According to transition-state theory on rev-vdW-DF2//r²SCAN+rVV10, the reaction Zn(C2H5)2(g) + H* → ZnC2H5* + C2H6(g) (exchange with a surface group; the molecule's C atom bonds to the surface group's H atom, and the rest of the molecule stays on the surface) at a surface P atom on H-covered InP(001), 2×2 reconstructed (one H per dimer, 1.39 nm² cell) (remark: not checked against measurements) has a log10 of the reaction rate per free site in s⁻¹ from the gas at 1 Torr and 400 °C of -1.8, a log10 of the reaction rate per free site in s⁻¹ from the gas at 1 Torr and 550 °C of -1.3, a log10 of the reaction rate per free site in s⁻¹ from the gas at 1 Torr and 700 °C of -0.9, a log10 k_ads→TS (k in s⁻¹) at 400 °C of 5.9, a log10 k_ads→TS (k in s⁻¹) at 550 °C of 7.1 and a log10 k_ads→TS (k in s⁻¹) at 700 °C of 8.0.
According to r²SCAN + defect scattering theory, a N_i center in CuAl (space group C2/m) (angle between the a and c axes of 125°) (remark: not checked against measurements) has an isotropic average of the dilute-limit defect resistivity per at.% of 17.3 μΩ cm per at.%, a Δρ0,a/c in the dilute limit of 23.1 μΩ cm per at.%, a dρ_0,b/dc (c → 0) of 12.2 μΩ cm per at.% and a Δρ0,c per at.% in the dilute limit of 16.6 μΩ cm per at.%.